First-principles data

Task: estimate the HSE result for a B-for-Mo substitution (B_Mo) in molybdenite (MoS2) in P63/mmc (remark: not checked against measurements).
Answer: zero-phonon transition energy for electron capture by the q = 0 defect 1.15 eV, relaxation energy E_rel (electron capture, initial charge 0) 0.06 eV, emission peak energy for radiative electron capture in charge state 0 1.09 eV and FWHM at room temperature of the luminescence from electron capture by a centre of charge 0 0.13 eV

Q: What does ωB97M-V with measured sublimation enthalpies give for the reaction Mo(C6H6)(CO)3(g) + O3(g) → Mo(s) + C6H6(g) + 3 CO2(g) (remark: this method missed its lab check)?
A: The ΔH_298K for the reaction is -10.31 eV.

Q: What does r2SCAN+rVV10 give for a 4-atom Al cluster on the bare MgO(100) surface (energetically best arrangement flat on the substrate)?
A: The shortest Al-Al distance in the cluster is 2.71 angstrom, the shortest interatomic distance to O in the surface is 1.99 angstrom, the sum of the Bader charges of the cluster atoms is 0.39 e, the cluster-projected net spin moment, Hirshfeld scheme is 0.0 Bohr magnetons and the adhesion energy relative to the free cluster frozen in its supported geometry (positive = bound) is 4.24 eV.

Q: What does rev-vdW-DF2 give for CH3CC* on the Mo/N-terminated β-Mo2N(001) surface?
A: The net atoms-in-molecules (AIM) charge of the adsorbate is -1.02 e, the ΔΦ upon adsorption (1 adsorbate per 1.08 nm²) is -0.14 eV and the largest harmonic frequency of the adsorbed species is 2990 1/cm.

Q: What does DD-PBE0 give for the F_O defect in a-In-Ga-Zn-O with a cation ratio of In:Ga:Zn = 3:1:1 (O site originally coordinated by Zn (1.91 Å) and two In (2.02, 2.03 Å), E_F at the CBM, referenced to ½F2 and ½O2) (remark: a learned potential made the glass; not checked against measurements; one site in one model; the ion has left its site, so it's more like an interstitial near a neutral vacancy; includes a lasting rearrangement of the glass)?
A: The formation energy at charge -1 is 0.90 eV.

Task: estimate the HSE06 on r2SCAN geometries result for a Zn atom (neighbours O at 1.93, 1.99 and 2.09 Å; H at 1.68 Å; nearest metal Ga at 3.09 Å; 1.68 Å from the defect) at interstitial H (charge -1; as H on metal; nearest metals Zn at 1.7 Å, Ga at 1.7 Å, Zn at 2.7 Å, Ga at 3.2 Å and Ga at 3.2 Å) in amorphous InGaZnO4 (remark: such values missed their lab check; a learned potential made the glass; usually not the lowest form at this charge; the sign means little, as η is near 1).
Answer: C_Q(⁶⁷Zn) -16.1 MHz and asymmetry parameter η of the electric field gradient tensor 0.93

Task: estimate the r2SCAN-D4//ωB97X-D3(BJ) result for gaseous TeO (name: tellurium monoxide) (remark: the singlet is spin-contaminated, so the true gap is probably about twice this).
Answer: triplet-to-singlet electronic energy change 0.30 eV

Q: What does ωB97M-V//ωB97X-D3(BJ) give for the gas-phase dissociation GeMe2(CF3)⁻ → GeMe(CF3)⁻ + CH3 (remark: not checked against measurements)?
A: The ΔE of dissociation at 0 K is 2.74 eV.